Calculated properties

Q: What does DFT-r2SCAN give for ScPtAs [F4̄3m, No. 216] (spin-restricted)?
A: The bulk elastic modulus is 130 GPa.

Task: estimate the DFT-r2SCAN result for V₂CH₂ [P3̄m1, No. 164].
Answer: theoretical E_gap 0.00 eV

Q: What does DFT-PBE give for CePd₂In [P6₃/mmc, No. 194]?
A: The ΔEf is -0.71 eV per atom.

Q: What does DFT-r2SCAN give for Ni3In2 [Pmma]?
A: The mean atomic volume is 15.1 A^3/atom.

Task: estimate the DFT-r2SCAN result for Li₈SrGa [Fm3̄m, No. 225].
Answer: theoretical E_gap 0.00 eV

Q: What does DFT-r2SCAN give for the (101̄3) surface of ScCuSn [P6₃mc, No. 186]?
A: The specific surface energy is 1.45 J/m2.

Q: What does DFT-r2SCAN give for NaCuCdSe2 [P3m1]?
A: The ΔEf is -0.74 eV per atom.

Task: estimate the r²SCAN+rVV10 result for cesium fluoroborate [I4̄2m, No. 121].
Answer: net magnetic moment μ 0.00 μB per atom

Task: estimate the HSEsol result for NaLiTe [Pnma, No. 62].
Answer: net magnetic moment μ 0.00 μB per atom

Q: What does DFT-r2SCAN give for Rb₂CaCuF₆ [P4/mmm, No. 123]?
A: The crystallographic density Dx is 4.15 g/cm3, the energy relative to competing phases is 29 meV per atom and the cohesion energy is 4.30 eV per atom.

Task: estimate the r²SCAN+U result for Y₂ZnTiO₆ [P2₁/m, No. 11].
Answer: ΔEf -3.34 eV per atom

Task: estimate the r²SCAN+U result for CrV₂O₄(O₂) [Pc, No. 7].
Answer: mean atomic volume 9.3 A^3/atom

Task: estimate the DFT-r2SCAN result for mercury(II) fluoride [P6̄m2, No. 187] (remark: the magnetic order is undecided).
Answer: largest atomic magnetic moment 0.06 μ_B, net magnetization 0.01 T, abs(P(EF)) 73 % and energetic preference for ferromagnetism over the lowest-lying alternative ordering 2 meV per magnetic atom

Q: What does DFT-r2SCAN give for Na₄CuP₂ [R3̄m, No. 166]?
A: The mean atomic volume is 23.8 A^3/atom.

Q: What does r²SCAN+U give for CdNi₂F₆ [P4₂/mnm, No. 136]?
A: The largest atomic magnetic moment is 1.75 μ_B, the net magnetization is 0.00 T and the energetic preference for ferromagnetism over the lowest-lying alternative ordering is -23 meV per magnetic atom.

Task: estimate the DFT-PBE result for Ca₃Rh₈B₆ [Fmmm, No. 69].
Answer: net magnetic moment μ 0.00 μB per atom